Calculations on GePtS<sub>2</sub>Se<sub>2</sub> (P3m1) with PBE+D3(BJ) yield a ρ<sub>calc</sub> of 6.747 g/cm3, a mean nearest-neighbour distance of 2.469 angstrom, a lattice parameter a of 3.591 angstrom, a lattice parameter c of 21.59 angstrom and an average Ge-site bond length (6 nearest neighbors) of 2.518 angstrom.